Computed values

Crystal	System	Functional	Remark	Result
O2 as a molecular interstitial in an amorphous oxide with cation composition Ga:Zn = 5:1	at the edge of a void, where it stays an S = 1 O2 molecule at net charge 0, neither O attached to a metal atom	DD-PBE0	a learned potential made the glass; not checked against measurements, and a related check on crystals missed; one site in one model	effective correlation energy U 0.42 eV
chlorinated rutile TiO2(110), with 2.6 terminal Cl and 2.6 bridging Cl per nm²	etch step *TiCl2 + *O + HF(g) + H2O(g) → *TiCl2-F + *O-H + H2O(g) (HF splitting its H-F bond over TiCl2 and O, with H2O as the proton's relay), at a site where one Ti atom starts bonded to O at 1.83, O at 1.84, O at 1.96, O at 2.01, Cl at 2.47, Cl at 2.50 Å, 1.15 nm² cell	RPBE//r²SCAN+rVV10	not checked against measurements; a barrierless path may exist; a higher saddle may lie on the way; includes the strain of a crowded layer; sensitive to the slab's thickness; the barrier may be largely the molecule's release from another site; the saddle covers only a later part of the step	activation barrier (from the adsorbed state) 0.78 eV; transition-state energy (relative to the separated reactants) 0.13 eV
elementary step CO2* + * → CO* + O* on Rh(211)	-	rev-vdW-DF2	this method missed its lab check	activation barrier from the adsorbed reactant 0.61 eV; energy of the transition state relative to the gas-phase reactant -0.08 eV
clean (110)-oriented RuAl surface	C atom (in C4H4S; bonded to H, C and S, and to Al and Ru of the surface) of reacted thiophene (rearranged), areal coverage of 1.00 per square nanometer	r²SCAN+rVV10	other products may be lower	bond length C-H 1.10 Å; bond length C-C 1.44 Å; bond length C-S 2.01 Å; bond length C-Al (to the surface) 2.12 Å; bond length C-Ru (to the surface) 2.37 Å; height above the adsorbate-free surface's top heavy atom 1.8 Å
hydroxylated monoclinic HfO2(-111), with 2.3 terminal OH and 2.3 bridging OH per nm²	Br atom (in Br3Hf; bonded to Hf) of the adsorbed product of the step O-H* + HfBr4 → O-HfBr3* + HBr, coverage 0.76 per nm²	HSE06 ΔSCF on r²SCAN+rVV10 geometries	not checked against measurements; the product may have lower forms	core-level Br 3d5/2 binding-energy shift (relative to Br bonded to Hf in gaseous HfBr4) -2.19 eV
amorphous InGaZnO_x (In/Ga/Zn molar ratio 1/1/4)	hydroxyl's O at an O vacancy holding two H (charge +2)	r²SCAN ΔSCF	a learned potential made the glass	scatter (1σ) of the core-level O 1s binding-energy shift (over 4 sites) 0.41 eV
gas-phase NH2⁺ formation via e⁻ + TeBr(NH2) → TeBr + NH2⁺ + 2e⁻	-	B2GP-PLYP-D3(BJ)//ωB97X-D3(BJ)	not checked against measurements	thermochemical threshold energy at 0 K 13.34 eV
wurtzite AlN alloyed with Ca and Zr at 16.7% and 16.7% of the cation sites, respectively	cell and ions relaxed to zero stress, one Al32Ca8Zr8N48 SQS cell, single ferroelectric domain	r²SCAN+rVV10	this method missed its lab check	piezoelectric constant d33 14.6 pm/V; piezoelectric constant d31 -6.1 pm/V; piezoelectric constant d15 -4.2 pm/V; piezoelectric constant d33,f of a clamped film (along c) 8.17 pm/V